| compound | case | method | remark | result |
|---|---|---|---|---|
| interstitial O at the asymmetric 53° grain boundary (12 -10 -2 3)/(-4 -6 10 13) in hcp Ru | site ranked 3 of 161 from the most stable by a learned potential, 0.77 solute atoms per nm² | r2SCAN + Landauer transport | this method missed its lab check on pure metals' clean boundaries | change in specific resistance relative to the clean grain boundary 0.008 fΩ m²; resistance–area product (RA) 0.794 fΩ m²; R̄ for electrons incident from the (12 -10 -2 3) grain 52.2 %; R̄ for electrons incident from the (-4 -6 10 13) grain 59.3 %; areal Landauer conductance 0.7017 ×10¹⁵ S/m² |
| amorphous oxide with a metal composition of In:Ga:Zn = 2:2:1 | O atom (bonded to 2 In and 1 Ga; to 3 In and 1 Ga without the defect; 3.47 Å from the defect) at interstitial H (charge +1; as a hydroxyl; nearest metals In at 2.6 Å, In at 2.8 Å, In at 2.9 Å, In at 3.0 Å and Ga at 3.1 Å) | LAK on r2SCAN geometries | such values missed their lab check; a learned potential made the glass | electric quadrupole coupling constant C_Q of the O-17 nucleus 4.45 MHz |
| atomic F adsorbed on fluorinated monoclinic ZrO2(-111), with 18.0 F per nm² | coverage 0.75 per nm² | RPBE-D3//r2SCAN+rVV10 | not checked against measurements; the surface is metastable, as it has a lower form; a bond of the surface opens | adsorption energy (negative if bound) -2.50 eV; E_ads (vs. ½ F2) -1.52 eV |
| amorphous InGaZnO4 of low density (5.24 g/cm³) | O atom (bonded to 2 In and 1 Ga at 1.84 to 2.22 Å), defect-free, quenched sample 4 | LAK on r2SCAN geometries | such values missed their lab check; a learned potential made the glass | electric quadrupole coupling constant C_Q of the O-17 nucleus 5.42 MHz |
| BuNH2 adsorbed on α-cristobalite SiO2(101) with 4.9 single silanols per nm² | coverage 0.61 per nm², intact | r2SCAN+rVV10 | - | adsorbate net charge from Bader analysis 0.12 e; adsorption-induced vacuum level shift -0.40 eV |
| dipolar dissociation (DD) channel e⁻ + TeO(OH) → O⁻ + [Te(OH)]⁺ + e⁻ (gas phase) | - | B2GP-PLYP-D3(BJ)//ωB97X-D3(BJ) | not checked against measurements | thermochemical threshold at 0 K 10.95 eV |
| amorphous Ga-Zn mixed oxide with a molar Ga-to-Zn ratio of 1:1 | O atom (bonded to 2 Ga and 2 Zn at 1.90 to 2.11 Å), defect-free, quenched sample 2 | r2SCAN with semicore states | such values missed their lab check; a learned potential made the glass | electric quadrupole coupling constant C_Q of the O-17 nucleus 1.81 MHz |
| transition state in the aqueous cleavage of the Si-N bond of Si(NH2)-NH at a corner of the cage Si4(NH)6, whose other corners bear H (a cluster model of silicon nitride) by H3PO4 | 3 further explicit waters, etchant at 1 mol/L, direct path with no adduct; at this point: Si-O forms and Si-N breaks | ωB97M-V/SMD//B3LYP-D4 | - | Si-N Wiberg bond order (bond to the leaving group) 0.52; IAO charge on the central Si atom 1.72 e; partial charge on the leaving nitrogen from intrinsic atomic orbital analysis -0.94 e; Wiberg index of the developing Si···O bond 0.15 |
| surface reaction SiHF2* → SiHF* + F* on the Si-terminated MnP-type RhSi(011) surface (axes b < a < c) | - | rev-vdW-DF2 | not checked against measurements | surface reaction energy ΔE, each adsorbate in its own cell -0.17 eV |
| interstitially incorporated Pd in amorphous Ti37Al27C36 | relaxed from the largest voids, mean over sites | PBEsol on r2SCAN geometries | the same calculation in r2SCAN missed its lab check; a learned potential made the glass; single hops understate the barrier to diffusion | minimum single-hop barrier 0.73 eV; transition-state solution energy for the easiest hop, relative to bulk palladium -0.43 eV |
| regular As-As bond near the Al2O3/As-terminated In0.5Ga0.5As(001) interface | 1.2 Å into the In0.5Ga0.5As from interface 1, the upper As-terminated (001) face of In0.5Ga0.5As against Al2O3, total charge 0, reaction: among the atoms of As-As + HF, a step that breaks As-As, Al-O and F-H and forms As-As, As-H, Al-F and Al-F | HISS | one path at one site in one model; a more direct path may be much lower; an end point may not be fully relaxed; not checked against measurements | ETS − EIS 0.24 eV; energy of the transition state relative to the final state 2.01 eV |
| an isolated pair of neutral Na and Ir atoms | lowest electronic state found, relative to the separate atoms | scalar-relativistic PBE0 | not checked against measurements; lacks spin-orbit coupling, which matters here | interaction energy ΔE_int at 1.5 Å 10.02 eV; interaction energy ΔE_int at 1.6 Å 6.519 eV; interaction energy ΔE_int at 1.8 Å 2.086 eV; interaction energy ΔE_int at 2 Å -0.074 eV; interaction energy ΔE_int at 2.2 Å -1.187 eV |